Computed values

Al3B4N4P3 (R3m) by rev-vdW-DF2 -> formation energy -0.6 eV/atom
CoPtNi2Al4 (P4mm) by SevenNet-0 (machine-learned potential) -> formation energy -0.7 eV/atom